SrPt₅Sb in P1̄, point defect Sb(Pt) (q = 0) (site 2 of 5), vs. pure elements, 42 atoms/cell | PET-OMAD-S (machine-learned potential) | formation energy 0.88 eV
CrSnO4 in I-4m2, neutral Cr interstitial, 30-atom cell | HSEsol | total magnetization of the cell 16 μB | largest local magnetic moment (spin contribution) 2.481 μB